Calculated properties

With r2SCAN+U, we obtain for Cr3 K2 O8 Sb1 (C2/m, No. 12) a density of 4.07 g/cm³ and an energy above competing phases of -16 meV/atom.

With HSE06, we obtain for Bi2SnTe4 (R-3m) a theoretical least direct gap of 0.93 eV, a density of 7.22 g/cm³ and an energy above competing phases of -2 meV/atom. When it is measured, the density is 7.49 g/cm³ (trigonal, calculated from lattice parameters).